compound  case  method  remark  transition-state energy (relative to the separated reactants) [eV]  activation barrier (from the adsorbed state) [eV]
amorphous SiO2 surface bearing 4.1 OH groups per nm²  reaction [C5H9O2]* + Ru(EtCp)2 → EtCp* + [C5H9O2]Ru(EtCp) (Ru(EtCp)2 = bis(ethylcyclopentadienyl)ruthenium) at a full inhibitor layer of pivalic acid (bound by tBuCOOH + OH* → C5H9O2* + H2O; 2.8 per nm²), less one molecule per cell,, A = 1.45 nm² per cell  rev-vdW-DF2//r2SCAN+rVV10  not checked against measurements; from a constrained structure, not a true saddle; one patch of a glass that a learned potential made; the slab has a lower form  4.22  5.12